At the TASK level, VHfO₄ (100) [No. 12] (6.0 Å film) shows a total magnetic moment per atom of 0.17 μB/atom.
According to HSE06, Zn₃Fe₄ (001) [No. 139] (10.0 Å film) has a total magnetic moment per atom of 1.49 μB/atom.
At the LDA level, Ni₃Ir₂ [No. 166] shows a total magnetic moment per atom of 0.09 μB/atom.
According to PBEsol, Ni₂Y₂Se [No. 166] has a total magnetic moment per atom of 0.06 μB/atom.
According to HISS, HgMnK₂Cl₆ (110) [No. 2] (14.4 Å film) (remark: not the ground state) has a total magnetic moment per atom of 0.50 μB/atom.
According to r²SCAN, AlCoF₆ [No. 148] has a total magnetic moment per atom of 0.50 μB/atom.
At the r²SCAN level, FePd3Pt [Cm] shows a total magnetic moment per atom of 0.93 μB/atom.
At the r²SCAN level, Al₃Ni₃Co₂ [No. 38] shows a total magnetic moment per atom of 0.29 μB/atom.
At the PBEsol level, Cr₂W (001) [No. 139] (13.2 Å film) shows a total magnetic moment per atom of 0.43 μB/atom.
According to WC, the (110) surface of LaCu2F6 [C2/m] (3.7 Å film) has a total magnetic moment per atom of 0.11 μB/atom.
According to HSE06, Ni₃Co (101̄0) [No. 166] (6.4 Å film) (remark: doubtful: the cells may be in different spin or electronic states, so their differences needn't come from the stated change) has a total magnetic moment per atom of 1.15 μB/atom.
According to rev-vdW-DF2, a sheet of CrPS₄ [No. 12] (1 layer) has a total magnetic moment per atom of 0.50 μB/atom.
According to HSE12s, Ni₅Pt₆P (001) [No. 71] (11.5 Å film) has a total magnetic moment per atom of 0.72 μB/atom.
According to r²SCAN, the (100) surface of VCoPtPd [I-4m2] (5.6 Å film) (remark: doubtful: the cells may be in different spin or electronic states, so their differences needn't come from the stated change) has a total magnetic moment per atom of 0.72 μB/atom.
According to PBEsol, Co₂TiSc [No. 123] has a total magnetic moment per atom of 0.17 μB/atom.
At the r²SCAN level, MnAgBr₃ (110) [No. 12] (11.5 Å film) shows a total magnetic moment per atom of 1.00 μB/atom.
According to HSE06, NbCrCa₂O₆ [No. 14] (remark: not the ground state) has a total magnetic moment per atom of 0.30 μB/atom.
At the HSE06 level, Pt₃Fe₂Mo (101) [No. 123] (10.5 Å film) shows a total magnetic moment per atom of 1.28 μB/atom.
At the HSEsol level, Fe3Al2Ge [P63/mmc] shows a total magnetic moment per atom of 1.11 μB/atom.
According to HISS, Co₂MnTa (110) [No. 225] (4.2 Å film) has a total magnetic moment per atom of 1.50 μB/atom.
According to SOGGA, Co₃Fe₂Mn (010) [No. 65] (8.0 Å film) has a total magnetic moment per atom of 2.17 μB/atom.
At the MS-B86bl level, Fe3As [Pm-3m] shows a total magnetic moment per atom of 1.92 μB/atom.
According to PBEsol, CrCa₃N₃ [No. 63] has a total magnetic moment per atom of 0.11 μB/atom.
According to PBEsol, Pd₂Co₃Fe (112̄0) [No. 156] (7.8 Å film) has a total magnetic moment per atom of 1.48 μB/atom.
According to HSE06, Co₃Si (100) [No. 63] (9.3 Å film) (remark: doubtful: the cells may be in different spin or electronic states, so their differences needn't come from the stated change) has a total magnetic moment per atom of 1.24 μB/atom.
At the AM05 level, NiPt₂Fe [No. 119] shows a total magnetic moment per atom of 1.07 μB/atom.
At the r²SCAN level, GaCoMn (110) [No. 107] (6.3 Å film) shows a total magnetic moment per atom of 1.67 μB/atom.
According to PBEsol, Ba₂PoMnO₆ (110) [No. 225] (8.7 Å film) (remark: not the ground state) has a total magnetic moment per atom of 0.30 μB/atom.
At the PBEsol level, the (11-20) surface of NiPt [P3m1] (4.0 Å film) shows a total magnetic moment per atom of 0.68 μB/atom.
According to WC, CuMn₄S₈ (001) [No. 216] (4.6 Å film) (remark: not the ground state) has a total magnetic moment per atom of 1.00 μB/atom.
According to MS0, NiCo₄ [No. 12] has a total magnetic moment per atom of 1.56 μB/atom.
At the r²SCAN level, a sheet of MnTiS₄ [No. 10] (1 layer) shows a total magnetic moment per atom of 0.50 μB/atom.